DFT results

| Crystal | System | Theory | Remark | Result |
|---|---|---|---|---|
| a-SiO2/a-InGaZnO4 stack (model 2) | In atom (bonded to 6 O at 2.06 to 2.42 Å; 0.1 Å into the amorphous InGaZnO4 from the interface) in a stack | PBEsol ΔSCF on HSE06 geometries | atoms' shifts narrowly missed their lab check; one small model of the interface | ΔEB(In 3d) referenced to the average line position inside the a-InGaZnO4 layer -0.13 eV; initial-state contribution to the In 3d core-level shift relative to the mean line inside the amorphous InGaZnO4 -0.36 eV; final-state (relaxation) component of the In 3d chemical shift referenced to the mean peak position inside the amorphous InGaZnO4 0.23 eV |
| PH3 on the Ni/Si-terminated NiSi(010) surface (b < a < c setting) | - | detailed balance with unit sticking on rev-vdW-DF2 | this method missed its lab check on binding energies | desorption rate constant at 200 °C, log10(k/s⁻¹) 5.8; desorption rate constant at 300 °C, log10(k/s⁻¹) 7.4; desorption rate constant at 400 °C, log10(k/s⁻¹) 8.6 |